{"formula": "gaseous Ni(C13H14) (C13H14 has SMILES c1c[cH-]c(CCCc2ccc[cH-]2)c1)", "case": "from the crystal with space group P21/c, 4 formula units per primitive cell", "xc": "r2SCAN on an unrelaxed geometry taken from a crystal", "energy of the S = 0 state relative to the S = 1 state [kJ/mol]": 91}